| Formula | Symmetry | Case | Method | Remark | Result |
|---|---|---|---|---|---|
| MgSr2SbAs | #36 | conduction-band electrons | HSE06 + spin-orbit coupling | - | thermopower S with 1e+18 carriers/cm³ at 900 K -574 uV/K; thermopower S with 1e+19 carriers/cm³ at 900 K -378 uV/K; thermopower S with 1e+20 carriers/cm³ at 900 K -196 uV/K; thermopower S with 1e+21 carriers/cm³ at 900 K -81 uV/K |
| Be2SnGeP4 | I-4 | - | r²SCAN | - | average phonon frequency of the Be atoms 491 cm⁻¹; average phonon frequency of the Sn atoms 147 cm⁻¹; average phonon frequency of the Ge atoms 199 cm⁻¹; average phonon frequency of the P atoms 308 cm⁻¹ |
| Pt3Sr2O8 | #12 | p-type carriers | r2SCAN + spin-orbit coupling | The undoped crystal's own electrons and holes change the coefficient by 10 μV/K or more up to 10¹⁸ per cm³ at 900 K, and the second set's often at heavier doping and lower temperature too. Those values hang on the gap, and on giving electrons and holes the same relaxation time. r2SCAN usually makes a gap too narrow. HSE06 gives these bands a gap of 2.90 eV | thermopower S with 1e+18 carriers/cm³ at 900 K 749 uV/K; thermopower S with 1e+19 carriers/cm³ at 900 K 577 uV/K; thermopower S with 1e+20 carriers/cm³ at 900 K 379 uV/K; thermopower S with 1e+21 carriers/cm³ at 900 K 180 uV/K |
| ordered Mg0.25Cd0.75Se | #215 | - | r2SCAN+rVV10 and r2SCAN | - | max. thickness-shear k² 2.9 %; maximum e_31,f 0.25 C/m2; maximum thin-film energy harvesting figure of merit 0.8 GPa |
| MgTiWP3O12 | #9 | - | r2SCAN+U | - | rms displacement of Mg along the a axis at 298 K 0.078 angstrom; RMS atomic displacement (Mg, b axis, 298 K) 0.106 angstrom; u_rms of Mg along c at 298 K 0.091 angstrom; rms displacement of Ti along the a axis at 298 K 0.067 angstrom; RMS atomic displacement (Ti, b axis, 298 K) 0.075 angstrom; u_rms of Ti along c at 298 K 0.070 angstrom |
| Ba2SiP2 | #14 | conduction-band electrons | HSE06 + spin-orbit coupling | - | thermopower S with 1e+18 carriers/cm³ at 600 K -555 uV/K; thermopower S with 1e+19 carriers/cm³ at 600 K -359 uV/K; thermopower S with 1e+20 carriers/cm³ at 600 K -177 uV/K; thermopower S with 1e+21 carriers/cm³ at 600 K -56 uV/K |
| AgInGa4Te8 | C2 | - | r2SCAN+rVV10 | - | rms displacement of Ga along the a axis at 298 K 0.126 angstrom; RMS atomic displacement (Ga, b axis, 298 K) 0.117 angstrom; u_rms of Ga along c at 298 K 0.124 angstrom; rms displacement of Te along the a axis at 298 K 0.121 angstrom; RMS atomic displacement (Te, b axis, 298 K) 0.119 angstrom; u_rms of Te along c at 298 K 0.119 angstrom |
| BiGaNi2Ti2 | #122 | at 600 K | r²SCAN | - | frequency below which phonons contribute 50% of κ_L 54 cm⁻¹; frequency below which phonons contribute 90% of κ_L 102 cm⁻¹ |
| BeCdTe2 | #33 | - | r2SCAN+rVV10 | - | rms displacement of Te along the a axis at 298 K 0.106 angstrom; RMS atomic displacement (Te, b axis, 298 K) 0.103 angstrom; u_rms of Te along c at 298 K 0.101 angstrom |
| LaCrSbO6 | Cc | - | r2SCAN+U | - | rms displacement of Sb along the a axis at 298 K 0.062 angstrom; RMS atomic displacement (Sb, b axis, 298 K) 0.063 angstrom; u_rms of Sb along c at 298 K 0.074 angstrom; rms displacement of O along the a axis at 298 K 0.088 angstrom; RMS atomic displacement (O, b axis, 298 K) 0.089 angstrom; u_rms of O along c at 298 K 0.091 angstrom |
| Cr2Rb2O7 | #15 | p-type carriers | HSE06 + spin-orbit coupling | The holes are so heavy that they may hop rather than move in bands, which the calculation assumes | peak relaxation-time-normalized power factor at 300 K 3.8 ×10¹⁰ W/(m K² s); peak relaxation-time-normalized power factor at 600 K 3.9 ×10¹⁰ W/(m K² s); peak relaxation-time-normalized power factor at 900 K 3.7 ×10¹⁰ W/(m K² s) |
| ordered Mg0.2Hg0.8S | #156 | - | r2SCAN+rVV10 | - | volume per atom 25.0 Å³ per atom |